Simulation summary

[RPBE//rev-vdW-DF2] *RuH(PF3) → *Ru(PF3) + *H over Ru(0001) (remark: a bond is so stretched that an adsorbate may be little more than its pieces; a ligand is bound by another atom than usual): activation energy from the adsorbed reactant = 0.22 eV
[RPBE//rev-vdW-DF2] *BHBr → *BH + *Br over Mo(321): activation energy from the adsorbed reactant = 0.00 eV